Relaxed structures from a DFT study of interstitial H at the (-111) twin boundary in monoclinic HfO2

They can include metastable forms and reference structures, such as a clean host or a free molecule. Learned potentials proposed many of the starting structures, and made any amorphous part.

A periodic cell (HHf120O240, charge -1), relaxed in r2SCAN:
361
Lattice="10.2331 -6.5272 0 9.9524 6.5272 0 3.0351 1.2752 31.4417" pbc="T T T"
O 6.107 -0.465 0.118
O 12.835 -0.463 0.12
O 9.331 6.063 0.12
O 7.749 -3.903 0.345
O 4.242 2.624 0.345
O 10.975 2.625 0.345
O 3.996 -1.746 0.546
O 10.724 -1.746 0.543
O 17.454 -1.746 0.546
Hf 4.171 0.415 0.598
Hf 10.902 0.416 0.6
Hf 17.627 0.415 0.601
Hf 6.005 -2.552 0.81
Hf 12.734 -2.552 0.809
Hf 9.23 3.975 0.812
Hf 9.521 -3.242 1.214
Hf 6.018 3.285 1.21
Hf 12.745 3.286 1.219
O 11.441 -4.111 1.31
Hf 0.993 0.373 1.324
Hf 7.724 0.373 1.323
Hf 14.45 0.375 1.327
O 7.939 2.416 1.312
O 14.665 2.417 1.31
O 7.932 -1.788 1.659
O 14.662 -1.788 1.658
O 11.156 4.739 1.661
O 9.24 -5.261 1.91
O 5.737 1.266 1.906
O 12.465 1.267 1.912
O 2.954 0.453 2.225
O 9.684 0.451 2.226
O 16.411 0.455 2.229
O 5.724 -2.104 2.87
O 12.452 -2.101 2.866
O 8.949 4.426 2.871
O 9.673 -2.939 3.252
O 6.171 3.588 3.251
O 12.899 3.59 3.257
O 0.752 0.163 3.495
O 7.482 0.163 3.494
O 14.21 0.163 3.497
Hf 7.658 -2.025 3.784
Hf 14.39 -2.025 3.78
Hf 10.883 4.503 3.788
O 7.502 -4.064 3.907
O 3.998 2.462 3.901
O 10.728 2.463 3.902
Hf 5.951 1.544 4.048
Hf 9.449 -4.982 4.056
Hf 12.677 1.547 4.061
Hf 2.704 0.903 4.227
Hf 9.434 0.904 4.229
Hf 16.158 0.903 4.234
O 4.652 0.018 4.397
O 11.383 0.018 4.404
O 18.108 0.017 4.401
Hf 4.464 -2.016 4.484
Hf 11.192 -2.016 4.478
Hf 7.689 4.511 4.483
O 11.418 -4.208 4.789
O 7.921 2.321 4.789
O 14.645 2.32 4.796
O 9.201 -1.123 4.983
O 15.93 -1.125 4.985
O 12.425 5.406 4.989
O 6.384 -1.913 5.373
O 13.113 -1.92 5.367
O 9.61 4.612 5.377
O 9.239 -4.529 6.049
O 5.745 2 6.036
O 12.461 2.01 6.049
O 2.929 1.183 6.411
O 9.662 1.181 6.412
O 16.39 1.177 6.419
O 10.943 -2.24 6.628
O 7.437 4.286 6.631
O 14.163 4.286 6.631
Hf 11.164 -4.44 6.937
Hf 7.683 2.092 6.942
O 7.479 0.058 7.042
O 14.207 0.057 7.031
Hf 14.393 2.096 6.956
O 10.703 6.583 7.046
Hf 2.7 -0.83 7.199
Hf 9.426 -0.831 7.193
Hf 16.158 -0.834 7.196
Hf 6.183 -1.498 7.381
Hf 12.912 -1.483 7.367
Hf 9.407 5.029 7.388
O 8.131 -2.391 7.5
O 14.853 -2.392 7.495
O 11.358 4.143 7.508
Hf 4.455 2.097 7.608
Hf 11.172 2.111 7.639
Hf 17.892 2.105 7.638
O 4.675 -0.091 7.93
O 11.403 -0.083 7.929
O 18.134 -0.089 7.941
O 12.683 -3.515 8.145
O 9.185 3.015 8.147
O 15.908 3.018 8.146
O 9.889 -4.33 8.532
O 6.38 2.207 8.515
O 13.103 2.187 8.535
O 2.488 -0.393 9.186
O 9.211 -0.405 9.172
O 15.941 -0.415 9.178
O 13.153 -1.225 9.541
O 6.408 -1.215 9.564
O 9.644 5.305 9.571
O 4.2 1.873 9.742
O 10.923 1.882 9.783
O 17.646 1.884 9.769
Hf 4.423 -0.326 10.094
Hf 11.151 -0.298 10.077
Hf 17.88 -0.308 10.095
Hf 12.927 -3.261 10.24
O 10.972 -2.342 10.171
O 7.462 4.183 10.192
O 14.178 4.168 10.181
Hf 16.129 3.296 10.347
Hf 9.409 3.295 10.357
Hf 9.666 -3.881 10.538
Hf 6.161 2.637 10.526
O 8.104 1.74 10.64
Hf 12.889 2.607 10.577
O 11.652 -4.766 10.712
O 14.846 1.732 10.661
Hf 7.925 -0.292 10.785
Hf 14.654 -0.292 10.79
Hf 11.155 6.225 10.801
O 8.144 -2.486 11.066
O 14.828 -2.517 11.095
O 11.371 4.039 11.086
O 5.933 0.622 11.314
O 12.669 0.553 11.327
O 19.407 0.618 11.289
O 9.854 -0.189 11.643
O 3.147 -0.227 11.669
O 16.583 -0.227 11.655
O 12.615 -2.607 12.309
H 12.46 -1.642 12.33
O 15.896 3.767 12.325
O 9.197 3.692 12.351
O 9.877 -3.594 12.685
O 13.101 2.913 12.689
O 6.4 2.953 12.67
O 14.414 -0.556 12.929
O 7.688 -0.534 12.916
O 10.9 5.981 12.918
Hf 7.879 -2.7 13.242
O 4.149 1.841 13.197
O 17.626 1.789 13.209
Hf 14.694 -2.68 13.283
O 10.927 1.768 13.312
Hf 11.155 3.809 13.258
Hf 19.552 0.906 13.474
Hf 6.111 0.957 13.468
Hf 12.835 0.891 13.65
Hf 2.908 0.229 13.699
Hf 9.627 0.213 13.689
Hf 16.349 0.239 13.7
O 11.531 -0.724 13.77
O 18.29 -0.654 13.84
O 4.889 -0.581 13.911
Hf 14.664 3.799 13.949
Hf 7.969 3.786 13.964
O 11.509 -4.924 14.131
Hf 11.332 -2.81 14.059
O 14.729 1.658 14.141
O 8.001 1.597 14.17
O 12.754 4.699 14.438
O 9.469 -1.932 14.539
O 16.214 -1.902 14.518
O 6.627 -2.458 14.8
O 13.327 -2.481 14.799
O 9.859 4.082 14.825
O 19.317 1.489 15.503
O 9.85 0.95 15.605
O 3.082 1.016 15.595
O 16.532 0.969 15.585
O 5.859 1.716 15.556
O 12.511 2.239 15.719
O 11.276 -3.135 16.145
O 7.913 3.382 16.16
O 14.66 3.41 16.156
O 7.987 -0.797 16.289
Hf 14.535 1.228 16.329
O 11.244 5.702 16.305
Hf 11.397 -5.304 16.402
Hf 7.905 1.253 16.392
O 14.907 -0.825 16.637
Hf 12.726 4.239 16.606
Hf 16.265 -2.255 16.672
Hf 9.544 -2.077 16.717
Hf 12.992 -1.557 16.672
Hf 6.186 -1.735 16.808
Hf 9.432 4.824 16.83
O 4.242 -0.857 16.995
O 17.727 -0.857 17.04
O 11.003 -0.792 17.115
Hf 4.427 1.205 17.055
Hf 17.857 1.192 17.056
Hf 11.194 1.277 17.061
O 7.733 -3.151 17.324
O 14.433 -3.193 17.315
O 10.864 3.409 17.409
O 6.344 0.375 17.652
O 19.814 0.375 17.684
O 13.092 0.503 17.709
O 12.622 -5.193 18.016
O 15.886 1.317 18.005
O 9.131 1.356 18.005
O 9.865 -2.853 18.597
O 6.356 3.659 18.602
O 13.065 3.679 18.583
O 12.682 -1.994 18.933
O 15.892 4.488 18.925
O 9.143 4.518 18.969
O 4.608 1.423 19.243
O 18.08 1.444 19.255
O 11.321 1.451 19.269
Hf 7.905 -2.936 19.517
Hf 14.61 -2.909 19.481
O 8.112 -0.867 19.544
Hf 11.11 3.62 19.541
O 14.827 -0.87 19.648
O 11.321 5.669 19.606
Hf 6.137 0.026 19.751
Hf 12.859 0.018 19.753
Hf 19.587 0.038 19.778
Hf 9.37 0.708 19.944
Hf 16.084 0.709 19.924
Hf 2.64 0.703 19.95
Hf 11.157 -2.906 20.179
O 7.415 1.563 20.167
O 14.147 1.574 20.183
O 20.874 1.58 20.186
Hf 7.62 3.61 20.206
Hf 14.351 3.599 20.178
O 10.89 -0.738 20.495
O 17.614 -0.732 20.507
O 14.121 5.783 20.493
O 13.116 -3.802 20.729
O 16.337 2.728 20.74
O 9.592 2.726 20.752
O 9.188 -2.971 21.092
O 15.904 -3.002 21.089
O 12.412 3.547 21.103
O 6.347 -0.461 21.754
O 19.794 -0.457 21.774
O 13.059 -0.431 21.776
O 9.14 0.395 22.134
O 12.366 6.919 22.138
O 15.871 0.402 22.16
O 11.366 -2.701 22.346
O 14.584 3.821 22.349
O 7.848 3.825 22.359
Hf 11.122 -0.511 22.644
Hf 17.84 -0.51 22.649
Hf 14.347 6.004 22.639
O 4.584 1.518 22.747
O 18.049 1.528 22.741
O 11.308 1.529 22.753
Hf 12.866 -4.115 22.909
Hf 9.357 2.414 22.918
Hf 16.088 2.413 22.909
Hf 9.39 -3.454 23.07
Hf 5.875 3.071 23.069
Hf 12.611 3.07 23.083
O 14.158 -2.566 23.262
Hf 7.627 -0.526 23.339
Hf 14.352 -0.52 23.341
O 10.653 3.962 23.273
O 17.389 3.96 23.267
Hf 10.848 6.004 23.345
O 7.388 1.663 23.652
O 14.115 1.668 23.66
O 20.849 1.666 23.651
O 9.614 -1.442 23.868
O 16.337 -1.448 23.871
O 12.837 5.083 23.868
O 5.679 -0.588 24.236
O 12.401 -0.581 24.247
O 19.131 -0.577 24.247
O 13.062 -4.584 24.908
O 9.556 1.938 24.913
O 16.288 1.941 24.91
O 5.64 2.756 25.27
O 12.368 2.759 25.274
O 19.1 2.758 25.268
O 7.86 -0.305 25.499
O 14.588 -0.304 25.502
O 11.085 6.222 25.502
O 11.338 -2.612 25.84
Hf 7.616 1.877 25.812
Hf 14.347 1.877 25.815
Hf 21.075 1.878 25.811
O 7.833 3.914 25.838
O 14.562 3.914 25.838
Hf 9.377 -1.747 26.029
Hf 16.105 -1.747 26.028
Hf 12.601 4.781 26.032
Hf 5.887 -1.064 26.218
Hf 12.614 -1.063 26.222
Hf 19.342 -1.064 26.222
O 10.644 -0.186 26.42
O 17.373 -0.187 26.418
O 13.871 6.341 26.412
Hf 4.122 1.862 26.47
Hf 10.85 1.862 26.474
Hf 17.58 1.861 26.47
O 14.129 -2.478 26.746
O 10.624 4.05 26.749
O 17.354 4.049 26.746
O 6.096 0.962 27.051
O 12.824 0.965 27.054
O 19.553 0.964 27.052
O 12.392 -4.713 27.429
O 8.886 1.816 27.431
O 15.618 1.815 27.43
O 9.619 -2.415 27.973
O 16.348 -2.415 27.972
O 12.844 4.114 27.974
O 12.399 -1.385 28.37
O 8.893 5.143 28.371
O 15.623 5.143 28.367
O 4.36 2.069 28.607
O 11.087 2.07 28.61
O 17.818 2.069 28.608
Hf 14.31 -2.275 28.904
Hf 10.805 4.253 28.906
Hf 17.534 4.252 28.903
O 7.789 -0.207 28.997
O 14.518 -0.206 28.996
O 11.013 6.321 28.997
Hf 5.798 0.654 29.185
Hf 12.527 0.654 29.187
Hf 19.255 0.654 29.186
Hf 9.224 1.247 29.399
Hf 15.953 1.249 29.399
Hf 22.681 1.249 29.399
Hf 10.846 -2.318 29.566
Hf 17.574 -2.317 29.566
Hf 14.072 4.21 29.566
O 10.695 -0.245 29.721
O 17.423 -0.245 29.722
O 13.919 6.282 29.72
O 7.267 2.05 29.855
O 13.996 2.05 29.855
O 20.724 2.05 29.855
O 12.872 -3.127 30.165
O 9.368 3.405 30.171
O 16.096 3.4 30.163
O 8.897 -2.117 30.394
O 15.625 -2.117 30.393
O 12.122 4.411 30.395
O 5.299 1.44 31.2
O 12.028 1.441 31.201
O 18.756 1.441 31.203

A periodic cell (HHf120O240, charge -1), relaxed in r2SCAN:
361
Lattice="10.2331 -6.5272 0 9.9524 6.5272 0 3.0351 1.2752 31.4417" pbc="T T T"
O 5.424 -1.644 0.163
O 12.14 -1.632 0.151
O 8.533 4.844 0.223
O 8.395 0.505 0.329
Hf 12.076 -3.864 0.431
O 15.106 0.511 0.365
Hf 8.575 2.678 0.432
Hf 15.295 2.676 0.427
O 1.711 0.558 0.466
Hf 10.402 -0.3 0.628
Hf 3.677 -0.283 0.666
Hf 17.119 -0.295 0.652
Hf 10.421 5.519 0.914
Hf 7.191 -0.979 1.041
Hf 13.908 -0.978 1.044
Hf 8.892 -3.901 1.141
O 9.11 -1.852 1.116
O 15.827 -1.856 1.13
Hf 5.393 2.634 1.142
Hf 12.122 2.635 1.154
O 12.359 4.671 1.153
O 19.067 0.468 1.448
O 5.608 0.475 1.476
O 12.325 0.473 1.479
O 6.913 -3 1.726
O 13.631 -3.002 1.724
O 10.145 3.525 1.705
O 10.846 -3.786 2.039
O 7.351 2.687 2.044
O 14.085 2.703 2.049
O 3.416 0.16 2.706
O 10.119 0.161 2.674
O 16.856 0.159 2.684
O 7.35 -0.676 3.071
O 14.076 -0.677 3.074
O 10.574 5.845 3.059
O 8.657 -4.11 3.304
O 5.153 2.426 3.308
O 11.88 2.427 3.314
Hf 5.334 0.237 3.613
Hf 12.061 0.24 3.606
Hf 18.812 0.228 3.582
O 5.18 -1.806 3.717
O 11.903 -1.8 3.72
O 8.394 4.721 3.709
Hf 7.127 -2.724 3.876
Hf 13.85 -2.724 3.876
Hf 10.353 3.829 3.861
Hf 10.608 -3.362 4.045
Hf 7.109 3.164 4.046
Hf 13.834 3.165 4.052
O 12.553 -4.252 4.203
O 9.057 2.283 4.201
O 15.784 2.277 4.218
Hf 2.123 0.236 4.291
Hf 15.602 0.246 4.303
Hf 8.867 0.254 4.297
O 9.095 -1.948 4.604
O 15.826 -1.947 4.606
O 12.323 4.582 4.609
O 10.376 -5.388 4.799
O 6.877 1.14 4.803
O 13.604 1.138 4.8
O 4.059 0.347 5.192
O 10.785 0.348 5.184
O 17.527 0.344 5.182
O 6.915 -2.264 5.859
O 13.644 -2.271 5.857
O 10.138 4.264 5.855
O 10.839 -3.09 6.225
O 7.341 3.436 6.225
O 14.065 3.438 6.228
O 1.883 0.02 6.439
O 8.617 0.022 6.441
O 15.349 0.021 6.442
Hf 8.851 -2.174 6.757
Hf 15.585 -2.175 6.754
Hf 12.069 4.353 6.764
O 8.662 -4.209 6.866
O 5.159 2.319 6.867
O 11.885 2.317 6.857
Hf 10.607 -5.101 7.009
Hf 7.109 1.427 7.009
Hf 13.833 1.429 7.012
Hf 3.858 0.764 7.192
Hf 10.587 0.766 7.198
Hf 17.321 0.76 7.193
O 5.807 -0.127 7.312
O 12.535 -0.13 7.307
O 19.266 -0.129 7.315
Hf 5.617 -2.159 7.446
Hf 12.343 -2.161 7.441
Hf 8.849 4.364 7.451
O 12.583 -4.355 7.744
O 15.814 2.172 7.749
O 9.085 2.174 7.753
O 10.359 -1.252 7.953
O 17.094 -1.256 7.958
O 3.631 -1.248 7.957
O 7.556 -2.06 8.332
O 14.284 -2.055 8.323
O 10.78 4.455 8.341
O 10.406 -4.689 9.003
O 6.909 1.84 8.992
O 13.623 1.847 8.992
O 4.089 1.047 9.374
O 10.825 1.034 9.369
O 17.56 1.038 9.38
O 5.373 -2.386 9.578
O 12.108 -2.387 9.577
O 8.603 4.137 9.593
Hf 12.329 -4.593 9.891
Hf 8.847 1.947 9.917
Hf 15.56 1.954 9.901
O 1.909 -0.094 9.995
O 8.646 -0.088 10.011
O 15.381 -0.081 9.992
Hf 3.856 -0.971 10.155
Hf 10.591 -0.979 10.156
Hf 17.324 -0.978 10.162
Hf 7.345 -1.639 10.34
Hf 14.077 -1.611 10.318
O 16.017 -2.533 10.444
Hf 10.57 4.873 10.374
O 9.301 -2.541 10.456
O 12.526 3.996 10.465
Hf 9.111 -4.573 10.611
Hf 5.63 1.956 10.579
Hf 12.328 1.965 10.602
O 5.823 -0.235 10.876
O 12.552 -0.227 10.881
O 19.281 -0.235 10.897
O 13.856 -3.656 11.112
O 10.354 2.842 11.138
O 17.074 2.863 11.115
O 11.075 -4.481 11.495
O 7.543 2.074 11.475
O 14.27 2.056 11.468
O 3.621 -0.502 12.14
O 10.372 -0.545 12.14
O 17.103 -0.595 12.163
O 7.561 -1.358 12.483
O 14.319 -1.316 12.461
O 10.778 5.172 12.495
O 5.374 1.719 12.703
O 12.102 1.717 12.725
O 18.82 1.708 12.726
Hf 5.572 -0.449 13.046
Hf 12.318 -0.435 13.049
O 12.131 -2.47 13.052
Hf 19.073 -0.462 13.056
O 8.602 4.027 13.128
O 15.32 4.043 13.068
Hf 14.039 -3.35 13.158
Hf 17.241 3.158 13.284
Hf 10.518 3.126 13.384
Hf 10.844 -4.045 13.517
Hf 7.293 2.476 13.531
Hf 14.023 2.471 13.503
O 15.974 1.596 13.642
Hf 9.099 -0.482 13.727
O 9.189 1.575 13.655
O 12.846 -4.832 13.807
Hf 15.856 -0.483 13.76
Hf 12.353 6.038 13.769
O 9.195 -2.675 13.945
O 15.812 -2.699 14.04
O 12.378 3.913 13.961
O 20.686 0.433 14.24
O 7.139 0.328 14.313
O 13.893 0.386 14.302
O 4.316 -0.217 14.614
O 11.026 -0.199 14.616
O 17.777 -0.182 14.619
O 11.037 -3.192 15.401
O 7.065 -2.889 15.393
O 7.494 3.273 15.427
O 14.167 3.252 15.396
O 10.178 4.529 15.605
O 13.762 -2.206 15.655
O 8.957 -0.847 15.911
O 15.867 -0.852 15.972
O 12.332 5.676 15.973
Hf 9.135 -2.95 16.11
O 5.659 1.487 16.095
O 19.162 1.466 16.088
Hf 12.155 3.477 16.135
Hf 15.773 -2.983 16.246
Hf 20.634 -0.005 16.424
O 12.581 1.419 16.449
Hf 13.902 -0.072 16.453
Hf 7.214 0.183 16.484
Hf 10.642 0.715 16.472
Hf 3.852 0.531 16.606
Hf 17.342 0.532 16.573
O 12.143 -5.104 16.8
O 15.462 1.429 16.843
Hf 15.444 3.448 16.842
Hf 12.33 -3.031 16.924
O 8.645 1.484 16.906
Hf 8.844 3.554 16.882
O 5.395 -0.886 17.128
O 12.027 -0.895 17.197
O 18.738 -0.829 17.244
O 14.232 -3.919 17.472
O 10.738 2.755 17.537
O 17.705 2.615 17.629
O 10.274 -2.955 17.834
O 6.777 3.64 17.842
O 13.525 3.576 17.823
H 18.574 2.292 17.986
O 7.52 -0.579 18.401
O 14.239 -0.568 18.423
O 10.704 5.974 18.413
O 3.592 0.217 18.743
O 10.309 0.292 18.785
O 17.019 0.296 18.836
O 15.741 3.676 19.038
O 12.501 -2.825 19.086
O 8.966 3.734 19.096
Hf 5.561 -0.668 19.315
Hf 12.247 -0.61 19.31
Hf 18.975 -0.631 19.37
O 5.757 1.397 19.381
O 19.191 1.442 19.414
O 12.464 1.414 19.494
Hf 14.022 -4.247 19.579
Hf 10.491 2.291 19.581
Hf 17.174 2.299 19.73
Hf 13.72 2.984 19.748
Hf 10.536 -3.535 19.796
Hf 7.014 2.979 19.773
O 8.559 -2.682 20.049
O 15.289 -2.695 19.986
Hf 15.49 -0.651 20.03
Hf 8.791 -0.637 19.999
O 11.788 3.853 20.008
Hf 11.995 5.873 19.996
O 12.047 -4.997 20.316
O 8.523 1.538 20.328
O 15.24 1.548 20.381
O 10.758 -1.53 20.555
O 17.466 -1.534 20.584
O 13.996 4.986 20.556
O 6.825 -0.711 20.908
O 13.551 -0.73 20.92
O 10.046 5.837 20.93
O 3.991 1.805 21.58
O 10.694 1.844 21.608
O 17.435 1.794 21.65
O 10.287 -3.871 21.972
O 6.78 2.666 21.965
O 13.505 2.67 22.004
O 9.003 -0.431 22.174
O 15.722 -0.43 22.196
O 12.228 6.087 22.167
Hf 12.274 -4.785 22.469
Hf 8.76 1.759 22.476
Hf 15.46 1.752 22.521
O 12.455 -2.742 22.569
O 8.95 3.803 22.577
O 15.694 3.791 22.557
Hf 10.501 -1.844 22.737
Hf 17.229 -1.841 22.749
Hf 13.73 4.68 22.734
Hf 7.029 -1.185 22.895
Hf 13.747 -1.195 22.896
Hf 10.251 5.34 22.907
O 5.079 -0.303 23.092
O 11.796 -0.299 23.089
O 18.526 -0.294 23.118
Hf 5.271 1.74 23.168
Hf 11.983 1.747 23.172
Hf 18.737 1.746 23.212
O 8.534 -2.593 23.484
O 15.262 -2.599 23.48
O 11.756 3.94 23.488
O 7.253 0.824 23.697
O 13.971 0.814 23.713
O 20.713 0.825 23.701
O 13.555 -4.847 24.06
O 10.038 1.69 24.082
O 16.768 1.708 24.102
O 10.697 -2.322 24.731
O 17.431 -2.334 24.739
O 13.94 4.199 24.738
O 6.784 -1.5 25.097
O 13.516 -1.511 25.095
O 10.01 5.021 25.099
O 5.502 1.954 25.328
O 12.228 1.959 25.332
O 18.957 1.966 25.352
Hf 8.756 -2.378 25.647
Hf 15.492 -2.387 25.642
Hf 11.987 4.14 25.637
O 12.205 6.175 25.65
O 8.978 -0.347 25.674
O 15.71 -0.345 25.661
Hf 7.016 0.516 25.867
Hf 13.744 0.513 25.864
Hf 20.481 0.511 25.869
Hf 3.534 1.19 26.047
Hf 10.259 1.201 26.058
Hf 16.975 1.204 26.07
O 11.795 -4.453 26.231
Hf 11.999 -2.413 26.284
O 8.288 2.074 26.257
O 15.001 2.079 26.283
Hf 8.494 4.122 26.297
Hf 15.21 4.146 26.317
O 5.047 -0.216 26.59
O 11.771 -0.224 26.567
O 18.498 -0.216 26.57
O 13.976 -3.309 26.872
O 10.47 3.227 26.88
O 17.171 3.255 26.905
O 10.037 -2.448 27.25
O 16.769 -2.444 27.255
O 13.254 4.083 27.254
O 7.253 -0.154 27.812
O 14 -0.189 27.791
O 20.725 -0.149 27.8
O 3.298 0.856 28.162
O 10.052 0.871 28.208
O 16.774 0.875 28.2
O 12.24 -2.212 28.42
O 8.75 4.33 28.431
O 15.393 4.352 28.504
Hf 11.954 -0.067 28.723
Hf 18.686 -0.01 28.722
O 12.172 2.01 28.741
Hf 5.215 0.017 28.776
O 5.434 2.056 28.814
O 18.877 2.062 28.815
Hf 13.678 -3.622 29.007
Hf 10.178 2.921 29.018
Hf 16.898 2.924 29.028
Hf 10.368 -3.02 29.221
Hf 13.575 3.355 29.179
Hf 6.886 3.513 29.226
Hf 8.493 -0.058 29.395
Hf 15.233 -0.093 29.385
Hf 11.698 6.499 29.431
O 11.844 -4.503 29.542
O 8.359 2.026 29.528
O 15.08 1.98 29.547
O 8.415 -2.211 29.671
O 15.154 -2.23 29.675
O 11.745 4.32 29.673
O 10.525 -0.901 29.975
O 17.256 -0.888 29.967
O 13.274 0.14 30.2
O 6.562 0.17 30.232
O 19.993 0.167 30.209
O 13.723 6.105 30.274
O 13.201 -2.85 31.014
O 9.714 3.715 31
O 16.42 3.693 31.024
O 13.546 3.086 31.347
O 6.832 3.083 31.369
O 20.252 3.07 31.378
